DFT results

PBEsol ΔSCF on r2SCAN+rVV10 geometries gives a surface Cu atom (bonded to 8 Cu, and to Mg of the adsorbate; level with the adsorbate-free surface's top heavy atom; one of 4 alike) beside reacted MgCp2 (split into C5H5Mg (on Cu) and C5H5 (on Cu)) on adsorbate-free Cu(100) (at a coverage of 0.99/nm²) (remark: its lab check passed, but had no case like this; other products may be lower) a Cu 2p3/2 binding energy (referenced to the Fermi level, calibrated to one measured line) of 932.66 eV and a Cu 2p3/2 binding energy shift relative to the substrate peak of -0.15 eV.